Calculated properties

Calculations on an O atom (bonded to 3 In at 2.08 to 2.12 Å) in a-InGaZnO (In:Ga:Zn = 10:1:1) (defect-free, melt-quenched sample 2) with r2SCAN with semicore states (remark: such values missed their lab check; a learned potential made the glass) yield a ¹⁷O QCC (C_Q) of 4.98 MHz. Calculations on an O atom (bonded to 2 Ga and 2 Zn at 1.86 to 2.21 Å) in a-InGaZnO4 (cooling rate 270 K/ps) (defect-free, melt-quenched sample 4) with r2SCAN (remark: such values missed their lab check; a learned potential made the glass) yield a ¹⁷O QCC (C_Q) of -3.88 MHz and an electric-field-gradient (EFG) asymmetry η of 0.84. With LAK on r2SCAN geometries, we obtain for an O atom (bonded to 3 In and 1 Zn; 2.65 Å from the defect) at an O vacancy holding one H (charge -1; as H on metal; the missing O was bonded to 2 In, 1 Ga and 1 Zn; nearest metals In at 1.5 Å, In at 1.8 Å, In at 2.6 Å, In at 2.8 Å and Ga at 3.4 Å) in a-InGaZnO (In:Ga:Zn = 2:3:1) (remark: such values missed their lab check; a learned potential made the glass; metals trap two of the electrons, and in HSE06 such forms are almost never as stable as charge +1) a ¹⁷O QCC (C_Q) of -3.03 MHz. With HSE06 on r2SCAN geometries, we obtain for an O atom (bonded to 2 In and 1 Ga; 2.74 Å from the defect) at interstitial H (charge -1; as H on metal; nearest metals Zn at 1.8 Å, In at 1.8 Å, Ga at 2.5 Å, Ga at 3.1 Å and In at 3.2 Å) in a-InGaZnO (In:Ga:Zn = 2:2:1) (remark: such values missed their lab check; a learned potential made the glass; usually not the lowest form at this charge) a ¹⁷O QCC (C_Q) of 4.91 MHz. With r2SCAN with semicore states, we obtain for an O atom (bonded to 1 In and 3 Zn at 1.97 to 2.19 Å) (the higher in coupling of 2 such) in a-InGaZnO (In:Ga:Zn = 1:1:4) (defect-free, melt-quenched sample 2) (remark: such values missed their lab check; a learned potential made the glass) a ¹⁷O QCC (C_Q) of 2.74 MHz. With LAK on r2SCAN geometries, we obtain for an O atom (bonded to 1 In, 2 Ga and 1 Zn; 2.69 Å from the defect) at interstitial H (charge -1; as H on metal; nearest metals Zn at 1.7 Å, In at 1.9 Å, In at 2.8 Å, Zn at 3.0 Å and Zn at 3.2 Å) in a-InGaZnO (In:Ga:Zn = 3:1:2) (remark: such values missed their lab check; a learned potential made the glass; usually not the lowest form at this charge; includes a lasting rearrangement of the glass) a ¹⁷O QCC (C_Q) of -3.15 MHz. Calculations on an O atom (bonded to 1 Ga and 3 Zn; 2.60 Å from the defect) at an O vacancy holding one H (charge -1; as H on metal; the missing O was bonded to 3 Ga; nearest metals Ga at 1.8 Å, Ga at 1.9 Å, Ga at 2.3 Å, Zn at 3.1 Å and Zn at 3.2 Å) in amorphous Ga-Zn-O with Ga:Zn = 1:1 with HSE06 on r2SCAN geometries (remark: such values missed their lab check; a learned potential made the glass; metals trap two of the electrons, and in HSE06 such forms are almost never as stable as charge +1) yield a ¹⁷O QCC (C_Q) of 2.97 MHz. Calculations on an O atom (bonded to 1 In and 2 Ga at 1.87 to 2.12 Å) in a-InGaZnO (In:Ga:Zn = 2:1:1) (defect-free, melt-quenched sample 2) with r2SCAN with semicore states (remark: such values missed their lab check; a learned potential made the glass) yield a ¹⁷O QCC (C_Q) of 5.10 MHz. With r2SCAN, we obtain for an O atom (bonded to 2 In and 1 Ga; 2.58 Å from the defect) at interstitial H (charge +1; as a hydroxyl; nearest metals Ga at 2.5 Å, Zn at 2.5 Å, In at 3.0 Å, Ga at 3.4 Å and In at 3.4 Å) in amorphous In-Ga-Zn oxide (In:Ga:Zn = 1:4:1) (remark: such values missed their lab check; a learned potential made the glass) a ¹⁷O QCC (C_Q) of 4.30 MHz and an electric-field-gradient (EFG) asymmetry η of 0.19. Calculations on an O atom (bonded to 2 In and 1 Ga; 2.58 Å from the defect) at interstitial H (charge -1; as H on metal; nearest metals In at 1.8 Å, Ga at 2.0 Å, Ga at 2.6 Å, Zn at 2.8 Å and In at 3.4 Å) in a-InGaZnO (In:Ga:Zn = 5:1:3) with HSE06 on r2SCAN geometries (remark: such values missed their lab check; a learned potential made the glass; usually not the lowest form at this charge) yield a ¹⁷O QCC (C_Q) of 6.48 MHz. With r2SCAN, we obtain for an O atom (bonded to 1 In, 1 Ga and 1 Zn; 3.83 Å from the defect) at an O vacancy holding one H (charge -1; as H on metal; the missing O was bonded to 2 In and 2 Zn; nearest metals Zn at 1.8 Å, Zn at 1.9 Å, In at 2.1 Å, In at 2.5 Å and Zn at 3.6 Å) in a-InGaZnO (In:Ga:Zn = 4:2:3) (remark: such values missed their lab check; a learned potential made the glass; it may ionize in a larger cell; metals trap two of the electrons, and in HSE06 such forms are almost never as stable as charge +1; the sign means little, as η is near 1) a ¹⁷O QCC (C_Q) of 4.36 MHz and an electric-field-gradient (EFG) asymmetry η of 0.91. Calculations on an O atom (bonded to 2 Ga and 1 Zn; 3.79 Å from the defect) at interstitial H (charge +1; as a hydroxyl; nearest metals Ga at 2.4 Å, Zn at 2.5 Å, Zn at 2.8 Å, Zn at 2.9 Å and Zn at 2.9 Å) in a-InGaZnO (In:Ga:Zn = 1:3:2) with r2SCAN (remark: such values missed their lab check; a learned potential made the glass) yield a ¹⁷O QCC (C_Q) of 5.46 MHz and an electric-field-gradient (EFG) asymmetry η of 0.55.